Calculations on Zr6Pt7Al16 (Fm-3m) with DFT-r2SCAN yield a phonon energy ħω below which 50% of the resistivity ρ(77 K) arises of 9.4 meV. Calculations on La2RhN3 (Immm) with DFT-r2SCAN yield a phonon energy ħω below which 50% of the resistivity ρ(77 K) arises of 15 meV. Calculations on monoclinic cobalt monogermanide with DFT-r2SCAN yield a phonon energy ħω below which 50% of the resistivity ρ(77 K) arises of 14 meV. With PBEsol + spin-orbit coupling, we obtain for Mg4RhPtSi2 (P-6m2) a phonon energy ħω below which 50% of the resistivity ρ(77 K) arises of 14 meV. With DFT-r2SCAN, we obtain for TbCoSi2 (Cmcm) a phonon energy ħω below which 50% of the resistivity ρ(77 K) arises of 13 meV. Calculations on NiAs-type nickel bismuthide (P63/mmc) with DFT-r2SCAN yield a phonon energy ħω below which 50% of the resistivity ρ(77 K) arises of 10 meV. With DFT-r2SCAN, we obtain for La3Rh2In3 (C2/m) a phonon energy ħω below which 50% of the resistivity ρ(77 K) arises of 8.7 meV. With DFT-r2SCAN, we obtain for Dy3Cu4Ge4 (Immm) a phonon energy ħω below which 50% of the resistivity ρ(77 K) arises of 12 meV. Calculations on Sr2Rh2Zn3 (C2/m) with DFT-r2SCAN yield a phonon energy ħω below which 50% of the resistivity ρ(77 K) arises of 11 meV. Calculations on NiAs-type titanium(II) sulfide with DFT-r2SCAN yield a phonon energy ħω below which 50% of the resistivity ρ(77 K) arises of 18 meV. Calculations on YCu (Pm-3m) with DFT-r2SCAN yield a phonon energy ħω below which 50% of the resistivity ρ(77 K) arises of 8.4 meV. With DFT-PBEsol, we obtain for Pd7Se2 (P21/c) a phonon energy ħω below which 50% of the resistivity ρ(77 K) arises of 8.5 meV. Calculations on Sm3Ga (Pm-3m) with DFT-r2SCAN yield a phonon energy ħω below which 50% of the resistivity ρ(77 K) arises of 6.7 meV. With DFT-r2SCAN, we obtain for La2YO3 (P-3m1) a phonon energy ħω below which 50% of the resistivity ρ(77 K) arises of 13 meV. Calculations on Rh3Si4 (Pnma) with DFT-PBEsol yield a phonon energy ħω below which 50% of the resistivity ρ(77 K) arises of 14 meV. With DFT-r2SCAN, we obtain for Y5SbP4 (R-3m) a phonon energy ħω below which 50% of the resistivity ρ(77 K) arises of 14 meV. With DFT-PBEsol, we obtain for ZrTi4N6 (Cmcm) a phonon energy ħω below which 50% of the resistivity ρ(77 K) arises of 18 meV. Calculations on TiAs2 (Pnnm) with DFT-r2SCAN yield a phonon energy ħω below which 50% of the resistivity ρ(77 K) arises of 17 meV. Calculations on MnP-type zirconium monotelluride with DFT-r2SCAN yield a phonon energy ħω below which 50% of the resistivity ρ(77 K) arises of 12 meV. Calculations on Y3Cu4Ge4 (Immm) with DFT-r2SCAN yield a phonon energy ħω below which 50% of the resistivity ρ(77 K) arises of 14 meV. With DFT-r2SCAN, we obtain for Sc2MgRh3 (P4/mmm) a phonon energy ħω below which 50% of the resistivity ρ(77 K) arises of 15 meV. With DFT-r2SCAN, we obtain for NbPd8 (I4/mmm) a phonon energy ħω below which 50% of the resistivity ρ(77 K) arises of 14 meV. With DFT-r2SCAN, we obtain for Ti3GeN (Cmcm) a phonon energy ħω below which 50% of the resistivity ρ(77 K) arises of 21 meV. With DFT-r2SCAN, we obtain for SmNiGe3 (Cmmm) a phonon energy ħω below which 50% of the resistivity ρ(77 K) arises of 12 meV. With DFT-r2SCAN, we obtain for Ba2PdCuP2 (P-6m2) a phonon energy ħω below which 50% of the resistivity ρ(77 K) arises of 11 meV. With DFT-r2SCAN, we obtain for Y3Ni2Ga7 (Cmmm) a phonon energy ħω below which 50% of the resistivity ρ(77 K) arises of 11 meV. With DFT-r2SCAN, we obtain for CaAg4Zn2 (I4/mmm) a phonon energy ħω below which 50% of the resistivity ρ(77 K) arises of 10 meV. With DFT-r2SCAN, we obtain for Sc4P3Se (Cmmm) a phonon energy ħω below which 50% of the resistivity ρ(77 K) arises of 22 meV. Calculations on La2CuSb4 (P-4m2) with PBEsol + spin-orbit coupling yield a phonon energy ħω below which 50% of the resistivity ρ(77 K) arises of 11 meV. Calculations on CrB-type CaSi (Cmcm) with DFT-r2SCAN yield a phonon energy ħω below which 50% of the resistivity ρ(77 K) arises of 22 meV. With DFT-r2SCAN, we obtain for Ti3CAs (Cmcm) a phonon energy ħω below which 50% of the resistivity ρ(77 K) arises of 23 meV. With DFT-r2SCAN, we obtain for LiYCu2P2 (P-3m1) a phonon energy ħω below which 50% of the resistivity ρ(77 K) arises of 12 meV.